NiPdSrZn<sub>5</sub> in Imm2 by DFT (r2SCAN) -> average DOS within approximately ±0.2 eV of the Fermi level 0.442 states/eV per atom
AgAl<sub>5</sub>CuRh in P3m1 by hybrid DFT (HSE06) -> average DOS within approximately ±0.2 eV of the Fermi level 0.242 states/eV per atom
CaCu5-type Co<sub>5</sub>Y, +1.5% shear strain between [11-20] and [1-100] by DFT (PBEsol) -> average DOS within approximately ±0.2 eV of the Fermi level 1.573 states/eV per atom, spin polarization P close to the Fermi level -76.44 %, maximum atom-resolved spin moment 1.465 μB, strain energy E<sub>s</sub> 0.433 meV/atom, τ<sub>shear</sub> 0.758 GPa [observed: unstrained Co5Y (CaCu5 type, P6/mmm): ordered moment 1.72 μB (for Co, 3g site, neutron diffraction)]
BaIrRhSn<sub>2</sub> in P4/nmm by DFT-LDA (remark: doubtful: the k-mesh, or the interpolation on it, may be too coarse) -> average DOS within approximately ±0.2 eV of the Fermi level 0.679 states/eV per atom
Pd in Fm-3m, +1.5% biaxial strain in the (111) plane, other dimensions held by AM05 -> average DOS within approximately ±0.2 eV of the Fermi level 2.293 states/eV per atom, Fermi-surface average of v<sub>F</sub> 2.882 10⁵ m/s, strain energy E<sub>s</sub> 8.791 meV/atom, direction-averaged in-plane stress σ<sub>ip</sub> (positive for tension) 6.148 GPa
Ba<sub>6</sub>MgO<sub>2</sub>Pb in Fm-3m, +2% biaxial strain in the (001) plane, other dimensions held by DFT (PBEsol) -> average DOS within approximately ±0.2 eV of the Fermi level 0.975 states/eV per atom, strain energy E<sub>s</sub> 5.817 meV/atom, direction-averaged in-plane stress σ<sub>ip</sub> (positive for tension) 1.355 GPa
L12 NbCo3 in Pm-3m, +1.6% uniaxial strain along [001] by WC -> average DOS within approximately ±0.2 eV of the Fermi level 1.003 states/eV per atom, Fermi-surface average of v<sub>F</sub> 2.587 10⁵ m/s
CuNi<sub>3</sub>Pd<sub>2</sub>Sn<sub>2</sub> in Pm, on the lattice of Ni3Au2CuSn2 by HSEsol -> average DOS within approximately ±0.2 eV of the Fermi level 0.424 states/eV per atom